DFT results

DFT-r2SCAN gives the (110) surface of Pt4Ni5 [C2/m] (6.7 Å film) an average nearest-neighbour interatomic distance of 2.496 Å, a film thickness (nucleus to nucleus) of 5.589 Å and a minimum atomic pair distance r<sub>min</sub> of 2.434 Å.
TM gives Pt-site Mg (Mg<sub>Pt</sub>) (next to 3 Pt and 3 Te) in monoclinic Pt<sub>2</sub>Te<sub>3</sub> [C2/m] (substitution level 1/12) (remark: doubtful: it includes the strain energy of another functional's geometry) a substitutional energy of 0.4 eV.
DFT-r2SCAN predicts that the (110) surface of CrPd4 [I4/m] (12.9 Å film) (remark: not the ground state) has an average nearest-neighbour interatomic distance of 2.690 Å, a film thickness (nucleus to nucleus) of 11.88 Å and a minimum atomic pair distance r<sub>min</sub> of 2.639 Å.
DD-RSH-CAM gives K3ErV2O8 [P-3m1] (remark: doubtful) a theoretical largest energy gap near the Fermi level of 6.818 eV.
DFT (LDA) gives Bi5SbS4Te5 [Cm] (remark: doubtful) a hole eff. mass (directional harmonic avg.) of 0.286 mₑ.
DFT-HSE06 gives a neutral S-site vacancy (V<sub>S</sub>) (4-fold site) in tetragonal Sc<sub>3</sub>S<sub>4</sub> [I4/mmm] (calculated in a cell of 35 atoms) a density of states within about 0.4 eV of the Fermi energy of 0.312 states/eV per atom.
r²SCAN+SOC gives monoclinic HfTi<sub>4</sub>NbN<sub>6</sub> [Pm] a density of states within about 0.4 eV of the Fermi energy of 0.393 states/eV per atom.
MACE-MPA-0 (machine-learned potential) predicts that RbKCu2H4 [F-43m] has a mean atomic volume of 15 Å^3/atom.
HISS+SOC gives a (11-20)-oriented surface of trigonal InGa<sub>3</sub>P<sub>3</sub>Sb [P3m1] (film thickness 10.1 Å) an electron affinity (EA) of 3.7 eV.
SCAN gives Hf substituting for Ti in anatase TiO2 [I41/amd] (under -1% of biaxial strain in the (001) plane, 1 in 10) a theoretical largest energy gap near the Fermi level of 2.776 eV and a theoretical occupied-unoccupied gap of 2.776 eV. In experiments on undoped TiO2 (anatase, I41/amd), the band gap is 3.2 eV (bulk value).
HISS+SOC gives a (100)-oriented surface of tetragonal Zr<sub>2</sub>AuAl<sub>2</sub> [P4/mbm] (film thickness 13.1 Å) (remark: doubtful: it includes the strain energy of another functional's geometry) a surface energy γ of 2.1 J/m2.
DFT-r2SCAN gives In-site Ge (Ge<sub>In</sub>) in cubic AuCu<sub>4</sub>In [F-43m] (substitution level 1/4) a density of states within about 0.4 eV of the Fermi energy of 0.344 states/eV per atom.